First-principles data

PW91 predicts that Hf2TiZrO8 (P-42m) (remark: doubtful: it includes the strain energy of another functional's geometry) has a ΔH_mix relative to Hf3ZrO8 (P-42m) and Ti3ZrO8 (P-42m) of -29.00 meV/atom.